Simulation summary

Na₃InCl₆ (space group R-3) by r2SCAN -> bulk modulus 25 GPa
YInTeSe (space group R3m) by SevenNet-0 (machine-learned potential) -> elastic tensor component C44 14.72 GPa, polycrystalline Poisson's ratio ν (Hill average) 0.302, longitudinal acoustic velocity (polycrystalline average) 3.141 km s⁻¹, aggregate shear-wave velocity VS 1.672 km s⁻¹, elastic-constant Debye temperature TD 176.0 K
Mn₄CoIr₇ (space group C2) by PBEsol (remark: not the ground state; doubtful) -> near-Fermi-level density of states (DOS, window half-width ≈ 0.4 eV) 1.089 states/eV per atom, spin polarization near the Fermi level 7.37 %, largest on-site spin moment 1.668 μB
Co7NiGe4 (space group C2/m) by optB88-vdW -> near-Fermi-level density of states (DOS, window half-width ≈ 0.4 eV) 1.024 states/eV per atom, spin polarization near the Fermi level -16.34 %, largest on-site spin moment 0.816 μB